Calculated properties

* reaction HF + Ge(GeH3)(OGeH3)3 → GeF(OGeH3)3 + GeH4 in aqueous solution, undissociated molecules at 1 mol/L in pure water, no explicit solvent: ωB97M-V/SMD//B3LYP-D4 (remark: checked against only a few measurements; the continuum hydrates HF too weakly) Gibbs free energy of reaction at 25 °C -38.7 kJ mol⁻¹, electronic reaction energy -24.6 kJ mol⁻¹
* reaction HF + Ti(OH)3(OSiF3) → SiF4 + Ti(OH)4 in aqueous solution, undissociated molecules at 1 mol/L in pure water, no explicit solvent: ωB97M-V/SMD//B3LYP-D4 (remark: checked against only a few measurements; the continuum hydrates HF too weakly) Gibbs free energy of reaction at 25 °C 5.2 kJ mol⁻¹, electronic reaction energy 15.6 kJ mol⁻¹
* the aqueous reaction H2O2 + AlCl2(NH2)(H2O) → AlCl2(ONH2)(H2O) + H2O, undissociated molecules at 1 mol/L in pure water, no explicit solvent: ωB97M-V/C-PCM//B3LYP-D4 (remark: checked against only a few measurements) Gibbs free energy of reaction at 25 °C -97.3 kJ mol⁻¹
* reaction NH2OH + SiH(SiH3)2(OSiH3) → SiH(ONH2)(SiH3)(OSiH3) + SiH4 in aqueous solution, undissociated molecules at 1 mol/L in pure water, no explicit solvent: ωB97M-V/SMD//B3LYP-D4 (remark: checked against only a few measurements) Gibbs free energy of reaction at 25 °C -101.6 kJ mol⁻¹, electronic reaction energy -101.9 kJ mol⁻¹
* reaction SiH2(NH2)2 + H2O2 → SiH(OH)(NH2)2 + H2O in aqueous solution, undissociated molecules at 1 mol/L in pure water, no explicit solvent: ωB97M-V/C-PCM//B3LYP-D4 (remark: checked against only a few measurements) Gibbs free energy of reaction at 25 °C -443.2 kJ mol⁻¹
* the aqueous reaction H3PO4 + Sc(OH)2(NHScF(OH)(H2O))(H2O) → ScF(OH)(OP(O)(OH)2)(H2O) + Sc(OH)2(NH2)(H2O), undissociated molecules at 1 mol/L in pure water, no explicit solvent: LC-ωPBE-D3(BJ)/SMD//B3LYP-D4 (remark: checked against only a few measurements) Gibbs free energy of reaction at 25 °C -101.6 kJ mol⁻¹
* reaction SiH2F(SiH3) + HOCl → HCl + SiH2F(OSiH3) in aqueous solution, undissociated molecules at 1 mol/L in pure water, no explicit solvent: LC-ωPBE-D3(BJ)/SMD//B3LYP-D4 (remark: checked against only a few measurements) Gibbs free energy of reaction at 25 °C -443.0 kJ mol⁻¹
* the aqueous reaction NH2OH + SiH(OH)2(SiH3) → SiH(OH)2(ONH2) + SiH4, undissociated molecules at 1 mol/L in pure water, no explicit solvent: PBE0-D3(BJ)/SMD//B3LYP-D4 (remark: checked against only a few measurements) Gibbs free energy of reaction at 25 °C -97.7 kJ mol⁻¹
* reaction SiF2(CH3)(OSiH3) + H2O → SiF2(OH)(CH3) + SiH3(OH) in aqueous solution, undissociated molecules at 1 mol/L in pure water, no explicit solvent: ωB97M-V/C-PCM//B3LYP-D4 (remark: checked against only a few measurements) Gibbs free energy of reaction at 25 °C 4.7 kJ mol⁻¹
* reaction HF + Zn(OH)(SH)(H2O)2 → H2S + ZnF(OH)(H2O)2 in aqueous solution, undissociated molecules at 1 mol/L in pure water, no explicit solvent: LC-ωPBE-D3(BJ)/SMD//B3LYP-D4 (remark: checked against only a few measurements; the continuum hydrates HF too weakly) Gibbs free energy of reaction at 25 °C -5.2 kJ mol⁻¹
* reaction HF + Hf(OH)(OSiH3)3 → SiH3(OH) + HfF(OH)(OSiH3)2 in aqueous solution, undissociated molecules at 1 mol/L in pure water, no explicit solvent: ωB97M-V/SMD//B3LYP-D4 (remark: checked against only a few measurements; the continuum hydrates HF too weakly) Gibbs free energy of reaction at 25 °C -35.5 kJ mol⁻¹, electronic reaction energy -32.3 kJ mol⁻¹
* the aqueous reaction HF + H10F2N4Si4 (SMILES F[Si]1(F)N[SiH2]N[SiH2]N[SiH2]N1) → SiF3(NHSiH2NHSiH2NHSiH2NH2), undissociated molecules at 1 mol/L in pure water, no explicit solvent: ωB97M-V/C-PCM//B3LYP-D4 (remark: checked against only a few measurements) Gibbs free energy of reaction at 25 °C -30.2 kJ mol⁻¹
* reaction H2O2 + SiF(OH)2(GeH3) → H2O + SiF(OH)2(OGeH3) in aqueous solution, undissociated molecules at 1 mol/L in pure water, no explicit solvent: PBE0-D3(BJ)/SMD//B3LYP-D4 (remark: checked against only a few measurements) Gibbs free energy of reaction at 25 °C -451.1 kJ mol⁻¹
* reaction H2O + Ta(O)(OH)2(NHTa(O)(OH)2) → Ta(O)(OH)2(NH2) + Ta(O)(OH)3 in aqueous solution, undissociated molecules at 1 mol/L in pure water, no explicit solvent: DLPNO-CCSD(T)/CBS//B3LYP-D4 plus ωB97M-V/SMD solvation (remark: checked against only a few measurements) Gibbs free energy of reaction at 25 °C -41.9 kJ mol⁻¹
* reaction HOCl + SiH(OH)2(SiH3) → HCl + SiH(OH)2(OSiH3) in aqueous solution, undissociated molecules at 1 mol/L in pure water, no explicit solvent: ωB97M-V/C-PCM//B3LYP-D4 (remark: checked against only a few measurements) Gibbs free energy of reaction at 25 °C -469.4 kJ mol⁻¹
* H3PO4(aq) + AlCl2(AsH2)(H2O)(aq) → P(O)(OH)2(OAlCl2(H2O))(aq) + AsH3(aq), undissociated molecules at 1 mol/L in pure water, no explicit solvent: r2SCAN-D4/SMD//B3LYP-D4 (remark: checked against only a few measurements) Gibbs free energy of reaction at 25 °C -114.4 kJ mol⁻¹
* reaction NH2OH + GeH4 → GeH3(ONH2) + H2 in aqueous solution, undissociated molecules at 1 mol/L in pure water, no explicit solvent: DLPNO-CCSD(T)/CBS//B3LYP-D4 plus ωB97M-V/SMD solvation (remark: checked against only a few measurements) Gibbs free energy of reaction at 25 °C 10.2 kJ mol⁻¹
* the aqueous reaction HF + Si(OH)(GeH3)2(SiH3) → SiF(OH)(GeH3)(SiH3) + GeH4, undissociated molecules at 1 mol/L in pure water, no explicit solvent: ωB97M-V/C-PCM//B3LYP-D4 (remark: checked against only a few measurements) Gibbs free energy of reaction at 25 °C -119.4 kJ mol⁻¹
* reaction HF + SiF3(CH2CH2SiH3) → SiH3(CH2CH3) + SiF4 in aqueous solution, undissociated molecules at 1 mol/L in pure water, no explicit solvent: LC-ωPBE-D3(BJ)/SMD//B3LYP-D4 (remark: checked against only a few measurements; the continuum hydrates HF too weakly) Gibbs free energy of reaction at 25 °C -96.1 kJ mol⁻¹
* reaction HF + SiH2(NH2)2 → SiHF(NH2)2 + H2 in aqueous solution, undissociated molecules at 1 mol/L in pure water, no explicit solvent: PBE0-D3(BJ)/SMD//B3LYP-D4 (remark: checked against only a few measurements; the continuum hydrates HF too weakly) Gibbs free energy of reaction at 25 °C -122.5 kJ mol⁻¹
* aqueous reaction Si(CH3)2(OSiH3)(CH=CH2) + H3PO4 → Si(CH3)2(CH=CH2)(OP(O)(OH)2) + SiH3(OH), undissociated molecules at 1 mol/L in pure water, no explicit solvent: ωB97M-V/SMD//B3LYP-D4 (remark: checked against only a few measurements) Gibbs free energy of reaction at 25 °C -0.2 kJ mol⁻¹, electronic reaction energy -6.7 kJ mol⁻¹
* reaction Si(OH)3(SiH2CH3) + HF → SiH3(CH3) + SiF(OH)3 in aqueous solution, undissociated molecules at 1 mol/L in pure water, no explicit solvent: DLPNO-CCSD(T)/CBS//B3LYP-D4 plus ωB97M-V/SMD solvation (remark: checked against only a few measurements; the continuum hydrates HF too weakly) Gibbs free energy of reaction at 25 °C -164.8 kJ mol⁻¹
* reaction H2O2 + ZrF3(NH2) → NH3 + ZrF3(OOH) in aqueous solution, undissociated molecules at 1 mol/L in pure water, no explicit solvent: LC-ωPBE-D3(BJ)/SMD//B3LYP-D4 (remark: checked against only a few measurements) Gibbs free energy of reaction at 25 °C -71.6 kJ mol⁻¹
* reaction SiF3(SiH2PH2) + H2O → SiF3(OH) + SiH3(PH2) in aqueous solution, undissociated molecules at 1 mol/L in pure water, no explicit solvent: DLPNO-CCSD(T)/CBS//B3LYP-D4 plus ωB97M-V/SMD solvation (remark: checked against only a few measurements) Gibbs free energy of reaction at 25 °C -118.1 kJ mol⁻¹